At the r2SCAN on HSE06 geometries level, C on B's site next to a vacancy of B in h-BN [P63/mmc] (at the measured lattice, charge 0, spin 1, about Cs symmetry, nucleus: N with 1 C at 1.30 Å and 1 B at 1.45 Å, 2.77 Å from the atom with the most spin) (remark: not fully relaxed; in a test radical the isotropic part was over 25% off the all-electron value) shows an isotropic hyperfine parameter A_iso of ¹⁴N of 41.0 MHz and a nitrogen-14 anisotropic hyperfine parameter (A∥ − a)/2 of 6.16 MHz.